crystal, space group, system, functional, remark, result
Ba2Mg2B2TeO10, #64, -, r²SCAN, -, energy above hull 0.0 meV/atom; cohesive energy 5.61 eV/atom; density 5.04 g/cm³; formation energy with spin-orbit coupling -2.635 eV/atom
SrLa2O4, #227, -, r²SCAN, without LO-TO splitting, top optical phonon 487 cm⁻¹
YCuOSe, #129, holes in the valence band, HSE06 with spin–orbit coupling, -, Seebeck coefficient at 900 K (doping 1e+18 per cm³) 716 μV/K; Seebeck coefficient at 900 K (doping 1e+19 per cm³) 518 μV/K; Seebeck coefficient at 900 K (doping 1e+20 per cm³) 323 μV/K; Seebeck coefficient at 900 K (doping 1e+21 per cm³) 147 μV/K
damiaoite (PtIn2), -, 300 K, r²SCAN, -, cubic forces at classical thermal displacements percent of harmonic 24; four phonon percent of heat carrying phonons scattering 10; tunnelling percent of conductivity 1
Sr6MgRu2O12, C2/m, -, r2SCAN and HSE06, -, static permittivity 19
SrAg2SnS4, #23, free carriers (electrons), HSE06 with spin–orbit coupling, -, highest power factor over relaxation time (300 K) 2.3 ×10¹⁰ W/(m K² s); highest power factor over relaxation time (600 K) 6.3 ×10¹⁰ W/(m K² s); highest power factor over relaxation time (900 K) 11 ×10¹⁰ W/(m K² s)
Cu2HgSnSe4, #31, holes in the valence band, r2SCAN with spin–orbit coupling, "The undoped crystal's own electrons and holes change the coefficient by 10 μV/K or more up to 10¹⁹ per cm³ at 300 K, up to 10²⁰ at 600 K and up to 10²⁰ at 900 K, and the second set's often at heavier doping and lower temperature too. Those values, of which some even have their sign reversed, hang on the gap, and on giving electrons and holes the same relaxation time. r2SCAN can close a real gap", highest power factor over relaxation time (300 K) 8.6 ×10¹⁰ W/(m K² s); highest power factor over relaxation time (600 K) 24 ×10¹⁰ W/(m K² s); highest power factor over relaxation time (900 K) 35 ×10¹⁰ W/(m K² s)
V2Co2GaSb, I-42d, at 300 K, r²SCAN, -, median free path (heat carriers) 80 nm; median speed (heat carriers) 3.1 km/s; median lifetime (heat carriers) 24 ps